Li2ZrF6 [P-31m] by r²SCAN -> band gap pressure coefficient 12.3 meV/GPa, theoretical ∂E<sub>g</sub>/∂(ln V) -0.81 eV, theoretical V(∂E<sub>g</sub>^dir/∂V) -0.79 eV, bulk modulus 65.4 GPa
YCuSnS3 [P21/m] by r²SCAN -> band gap pressure coefficient -13.0 meV/GPa, theoretical ∂E<sub>g</sub>/∂(ln V) 0.56 eV, theoretical V(∂E<sub>g</sub>^dir/∂V) -1.01 eV, bulk modulus 43.3 GPa
Rb1 S4 Sr1 V1 [P2<sub>1</sub>/m] by r²SCAN+rVV10 -> band gap pressure coefficient -50.6 meV/GPa, theoretical ∂E<sub>g</sub>/∂(ln V) 0.99 eV, theoretical V(∂E<sub>g</sub>^dir/∂V) -0.19 eV, bulk modulus 19.5 GPa
ammonium metaarsenite (NH<sub>4</sub>AsO<sub>2</sub>) [P2<sub>1</sub>/c] by r²SCAN+rVV10 -> band gap pressure coefficient 14.0 meV/GPa, theoretical ∂E<sub>g</sub>/∂(ln V) -0.31 eV, theoretical V(∂E<sub>g</sub>^dir/∂V) 0.53 eV, bulk modulus 22.0 GPa